Q: What does r2SCAN+rVV10 with HSE06 band edges give for monolayer WSeTe stacked on monolayer PtTe₂?
A: The conduction band step from PtTe₂ to WSeTe is 0.645 eV.

Q: What does r2SCAN+rVV10 with HSE06 band edges give for monolayer YOI stacked on monolayer ZrNCl?
A: The conduction band step from ZrNCl to YOI is 2.16 eV.

Q: What does r2SCAN+rVV10 with HSE06 band edges give for MoTeS on Mo0.25W0.75Te2 (remark: unreliable, as it has next to no gap)?
A: The conduction band step from Mo₀.₂₅W₀.₇₅Te₂ to MoTeS is -0.985 eV.

Q: What does r2SCAN+rVV10 with HSE06 band edges give for monolayer MoₓW₁₋ₓS₂ (x = 0.25) stacked on monolayer WS₂?
A: The conduction band step from WS₂ to Mo₀.₂₅W₀.₇₅S₂ is -0.101 eV.